1. wurtzite BeO in P63mc, F on O's site next to a vacancy of Be: r²SCAN lowest energy found relative to the nearest pair (charge -1, 2.72 Å apart) 1.05 eV, lowest energy found relative to the nearest pair (charge -1, 3.15 Å apart) 1.23 eV, lowest energy found relative to the nearest pair (charge -1, 3.16 Å apart) 1.25 eV, lowest energy found relative to the nearest pair (charge -1, 3.83 Å apart) 1.23 eV
2. rutile SnO2, substitutional aluminum impurity at the tin site complexed with a substitutional gallium impurity at the tin site (Al_Sn–Ga_Sn): r²SCAN lowest energy found relative to the nearest pair (charge -2, 4.76 Å apart) -0.17 eV
3. 4H-SiC, substitutional boron impurity at the carbon site complexed with a substitutional magnesium impurity at the silicon site (B_C–Mg_Si): r²SCAN (remark: B_C–Mg_Si can rearrange into a lower defect) lowest energy found relative to the nearest pair (charge -3, 3.15 Å apart) -1.06 eV, lowest energy found relative to the nearest pair (charge -3, 3.61 Å apart) -1.09 eV, lowest energy found relative to the nearest pair (charge -3, 4.4 Å apart) -1.09 eV
4. monoclinic HfO2 in P21/c, Sn on Hf's site next to Sn on Hf's site: r²SCAN lowest energy found relative to the nearest pair (charge 0, 4.54 Å apart) 0.04 eV